First-principles data

* InGaN2 in I-42d, (102) surface: DFT-r2SCAN IP 5.55 eV
* Ta2Al4C5 in R-3m: DFT-r2SCAN rigidity modulus 153.2 GPa, E-modulus 374 GPa
* Sr2Ca2Sb2O in I4/mmm: DFT-r2SCAN ρ 4.40 g/cm^3, E_hull (compound itself excluded from the hull) -60 meV atom⁻¹, cohesive energy 4.14 eV/atom
* NiMn2S4 in Fd-3m: DFT-r2SCAN ΔEf -0.82 eV/atom
* CdIn2GeN4 in I-42m: AFQMC on cohesion (against r2SCAN) AFQMC correction to the cohesive energy 0.11 eV/atom
* LaZrTa3O11 in C2: DFT-r2SCAN bulk modulus B0 173 GPa
* In3VO6 in R3: r2SCAN+U calculated energy band gap 0.86 eV
* pseudobrookite-type ferrous dititanate: r2SCAN+U ρ 4.13 g/cm^3, E_hull (compound itself excluded from the hull) 2 meV atom⁻¹